Calculated properties

SiO2 on Si0.75Ge0.25(110) strained to Si, Si dangling bond (backed by three Si, a centre of the Pb family) near the interface, 0.9 Å into the Si0.75Ge0.25 from interface 1, total charge 0, reaction: Si• + HF → Si-F + H / r²SCAN (remark: one path at one site in one model; the released atom ends up bonded, not free; not checked against measurements) / initial-state energy relative to the isolated neutral dangling bond and gas-phase HF: -0.08 eV / energy at the top of the minimum-energy path relative to the unreacted neutral dangling bond and isolated HF: 0.95 eV / final-state energy relative to the isolated neutral dangling bond and gas-phase HF: -0.25 eV / E(separated products) − E(separated reactants): 0.26 eV